trigonal NbCrN2 (P3m1) was studied in MACE-MPA-0 (machine-learned potential), where its C44 equals 55.35 GPa, its ν_VRH equals 0.357, its polycrystalline longitudinal elastic wave velocity v_l equals 6.416 km/s, its transverse wave speed c_T in a polycrystalline solid equals 3.028 km/s and its Debye temperature Θ_D from the average sound velocity equals 450.5 K.

GaIn4P4As (R3m) was studied in SevenNet-0 (machine-learned potential), where its C44 equals 20.03 GPa, its ν_VRH equals 0.305, its empirically predicted hardness H_V equals 3.613 GPa, its polycrystalline longitudinal elastic wave velocity v_l equals 4.269 km/s, its transverse wave speed c_T in a polycrystalline solid equals 2.263 km/s and its Debye temperature Θ_D from the average sound velocity equals 254.6 K.

Within PET-OMat-S (machine-learned potential), tetragonal RhCoRu (I4mm) is found to have a C44 of 188.3 GPa, a ν_VRH of 0.227, a polycrystalline longitudinal elastic wave velocity v_l of 6.008 km/s, a transverse wave speed c_T in a polycrystalline solid of 3.570 km/s and a Debye temperature Θ_D from the average sound velocity of 502.2 K.

Within PET-MAD-S 1.6 (machine-learned potential), trigonal Al2Ta3Ti3C4 (P-3m1) is found to have a C44 of 146.0 GPa.